When interstitial Li at the threading screw (c-type) dislocation in AlN (P63mc) (Burgers vector [0001], line along [0001], lowest core structure found, one defect per 10.0 Å of line) is calculated with r²SCAN, the distance from Li to its nearest atom (in the bulk, charge +1) is 1.92 Å and the Löwdin charge of Li (in the bulk, charge +1) is 0.85 e.